- RuIrCo4 (Amm2), (010) surface, 3.9 Å film: r2SCAN density of states N(E) averaged over approximately E_F ± 0.2 eV 1.033 states/eV per atom, spin polarisation in the vicinity of the Fermi level -41.01 %, highest spin moment of any atom 2.095 Bohr magnetons
- Mg₅Sc₄ (I4/mmm), (100) face, 9.4 Å thick: r2SCAN calculated energy gap 0.00 eV
- Ti4Au4Al3Tl (P-43m): vdW-DF-cx (remark: doubtful: it includes the strain energy of another functional's geometry) ΔH_f -0.34 eV per atom
- Si₄Ge₃Sn (Pmm2), +4.5% biaxial strain in the (010) plane ({110} of the parent cubic lattice): PBEsol lattice parameter along the a axis 4.187 angstrom, b 7.869 angstrom, cell parameter along the c axis 5.907 angstrom
- Pd3In (P63/mmc), (0001) surface, 15.9 Å film: rev-vdW-DF2 (remark: doubtful) density of states N(E) averaged over approximately E_F ± 0.2 eV 0.806 states/eV per atom
- InGaSeTe (P3m1), sheet, 2 layers: LDA (remark: doubtful) VBM depth below vacuum 5.54 eV
- Hf3N4 (R-3m), (11-20) surface, 6.8 Å film: r2SCAN+D3(BJ) VBM depth below vacuum 3.93 eV
- PbCdS₂ (P1): HSEsol+SOC calculated widest DOS gap near the Fermi level E_F 1.328 eV, calculated gap between the highest occupied and lowest unoccupied levels 1.328 eV
- Hf₂AsP (R3m), (11-20) face, 5.5 Å thick: HSE06 (remark: doubtful: it includes the strain energy of another functional's geometry) surface energy 1.80 J m-2
- Sb₄STe₅, neutral Vac_Sb (site 3 of 4) in a sheet, simulation box of 20 atoms: BLYP (remark: doubtful: the moment doesn't fit the electron count, so bands are partly filled on this k-mesh) total spin moment m_s of the cell 1.192 Bohr magnetons, highest spin moment of any atom 0.322 Bohr magnetons
- RbAg₃Te₂ (P-3m1), neutral Te_Ag, simulation box of 36 atoms: RS-DDH calculated widest DOS gap near the Fermi level E_F 1.797 eV, calculated gap between the highest occupied and lowest unoccupied levels 0.609 eV, total spin moment m_s of the cell 1 Bohr magnetons, highest spin moment of any atom 0.292 Bohr magnetons
- YCu₂As₂ (P-3m1), (11-20) face, 6.0 Å thick: r2SCAN E_vac − E_F 4.39 eV
- W3SeS4Te (Cm): r2SCAN+D3(BJ) ΔH_f -0.76 eV per atom
- TiCoGe, slab model of the (10-10) surface, roughly 10 angstroms thick, using the ordered phase's crystallographic axes, outermost cobalt atoms replaced by molybdenum: vdW-DF-C09 E_vac − E_F 4.11 eV
- Bi3Sb3S2Te7 (P1), sheet, 2 layers: rVV10 cleavage energy 0.42 J m-2
- CrIr₂ (P-62m): PBEsol lattice parameter along the a axis 7.137 angstrom, cell parameter along the c axis 2.685 angstrom, mass density 18.36 g/cm³, mean NN distance 2.538 angstrom, minimum interatomic distance 2.513 angstrom
- Sc₆GeSe₂S₃ (C2/m), Hf_Sc (site 2 of 2), substituted fraction x = 1/18: r2SCAN substitutional energy 1.44 eV
- Ba₂HfO₄ (I4/mmm): ωB97X calculated energy gap 9.74 eV
- CdSb₂O₆ (P-31m), Sn_Sb, substituted fraction x = 1/6: PBEsol substitutional energy 1.60 eV
- PbTiO3 (P21/m), Sb substituting for Pb, 1 in 6: r2SCAN+rVV10 total spin moment m_s of the cell 1 Bohr magnetons, highest spin moment of any atom 0.581 Bohr magnetons
- NbSn2 (I4/mmm), (100) surface, 3.6 Å film: PBEsol surface energy 1.46 J m-2
- NiSiP2 (P-4m2), neutral Si-on-P antisite, 32-atom cell, from the pure elements: r2SCAN formation energy 1.11 eV
- cubic ReO3 (Pm-3m): r2SCAN+rVV10 density of states N(E) averaged over approximately E_F ± 0.4 eV 0.215 states/eV per atom
- NbIr (Pmma), Ta substituting for Nb (site 1 of 2), 1 in 12: optB88-vdW density of states N(E) averaged over approximately E_F ± 0.4 eV 0.858 states/eV per atom